Calculated properties

formula	space group	case	functional	remark	result
CaSiF6	R-3	neutral Si vacancy, 32-atom cell	GGA-PBEsol	-	net spin moment of the cell 4 μB; largest spin moment on one atom 0.641 μB
Rb2KRhCl6	No. 164	neutral Cl vacancy, 30-atom supercell	GGA-PBEsol	-	net spin moment of the cell 1 μB; largest spin moment on one atom 0.616 μB
Sr2Ni4Ga3Sn	No. 21	substitutional Fe impurity at the Ni site (site 2 of 3), substitution level 1/12	r2SCAN+rVV10	doubtful	net spin moment of the cell 2.238 μB
MgAg2MnO4	No. 10	neutral Ag vacancy (site 1 of 2), 32-atom supercell	r²SCAN	-	net spin moment of the cell 11 μB; largest spin moment on one atom 2.891 μB
MoCuAl2	No. 123	neutral Mo vacancy, 32-atom supercell	GGA-PBEsol	doubtful	net spin moment of the cell 1.898 μB
MgZnO2	Pmc21	N substituting for O (next to 3 Mg and 1 Zn), 1 in 16	LDA	-	net spin moment of the cell 1 μB; largest spin moment on one atom 0.606 μB
HgZn5S6	No. 156	substitutional P impurity at the S site (site 5 of 6), substitution level 1/24	r²SCAN	doubtful: the moment doesn't fit the electron count, so bands are partly filled on this k-mesh	net spin moment of the cell 0.556 μB; largest spin moment on one atom 0.133 μB
CsAgC2	No. 131	substitutional As impurity at the C site, substitution level 1/16	GGA-PBEsol	-	net spin moment of the cell 1 μB; largest spin moment on one atom 0.236 μB